Calculated properties

When the band of the O-H stretch of hydrogen-bonded OH bonded to Si (the higher in wavenumber of 2 such; one mode per cell) at the reacting site after the step O-H* + Mo(NtBu)2(NMe2)2 → O-Mo(NtBu)2(NMe2)* + HNMe2 on α-cristobalite SiO$_{2}$(101) slab bearing 4.9 single silanols (≡Si-OH) per square nanometer of surface (cell area 1.6 nm²) is calculated with r2SCAN+rVV10 (remark: such values missed their lab check in r2SCAN+rVV10; the product may have lower forms; rough for a hydrogen-bonded group), the Morse-estimated fundamental ν$_{01}$ is 3399 cm⁻¹.